## ε-Ti2N in P42/mnm, neutral Ti vacancy, 24-atom cell
r2SCAN results
mean radial shift ⟨Δr⟩ of the defect's first neighbours (negative if inward): 0.028 angstrom
maximum host-atom displacement: 0.112 angstrom